Task: estimate the r²SCAN+rVV10 result for the band of the symmetric Hf-O stretch of O bonded to two Hf (mixed with the Hf-N stretch of N bonded to two C and Hf; Hf-O stretch of OH bonded to two Hf; one mode per cell) at the reacting site after the step Hf-O-H* + Hf(NMe2)4 → Hf-O-Hf(NMe2)3* + HNMe2 (earlier: HfCl4 binds at O-H and loses Cl as HCl, then H2O replaces the grafted group's Cl with OH, releasing HCl (three times)) on Q³ α-cristobalite SiO2(101) surface (4.9 SiOH nm⁻²) (1.6 nm² cell) (remark: not checked against measurements; the product may have lower forms).
Answer: per-cell infrared absorption intensity for light polarized normal to the surface 3.5 km/mol

Q: What does GGA-PBEsol give for the band of the Sn-H stretch of SnH bonded to three Si (one mode per cell) at the reacting site after the step GeH4(g) → GeH3* + H* (at the two atoms of one dimer (bare Si and bare Sn)) on adsorbate-free Si(001)-(2x1) (2.4 nm² cell) (remark: not checked against measurements; the product may have lower forms)?
A: The per-cell infrared absorption intensity for light polarized normal to the surface is 28 km/mol.